Calculated properties

HSE12 run on Sn2GeSi9 (#156) (remark: doubtful) finished: theoretical energy gap = 0.21 eV
r²SCAN run on BaPdGeSi2 (#107) finished: theoretical energy gap = 0.00 eV
HSE06 run on ordered Hg0.8Zn0.2S (#119) finished: theoretical energy gap = 0.75 eV
HSE12s run on LaAuGa6 (#123) finished: theoretical energy gap = 0.00 eV
rVV10 run on TcNiPdSe6 (#149) finished: theoretical energy gap = 0.00 eV
optB88-vdW run on AgAl2O3Br (Cm) finished: theoretical energy gap = 0.68 eV
DD-RSH-CAM run on ordered Rb0.5K0.5MgSb (#99) finished: theoretical energy gap = 1.84 eV
rSCAN run on Ca2MgAl2Se6 (#1) finished: theoretical energy gap = 2.26 eV
mBJ run on wolframite indium orthotantalate finished: theoretical energy gap = 5.26 eV
SCAN run on YZr2Cu (#99) finished: theoretical energy gap = 0.00 eV
LDA run on ordered AgMg0.5Hg0.5F3 (#146), keeping the Na2MgHgF6 lattice finished: theoretical energy gap = 0.88 eV
SCAN+rVV10 run on AlB2-type yttrium disilicide, uniaxial strain ∥ [1-100]: +3.6% finished: theoretical energy gap = 0.00 eV; vs experiment: unstrained YSi2 (phase not stated): band gap 0 eV (metallic, no gap)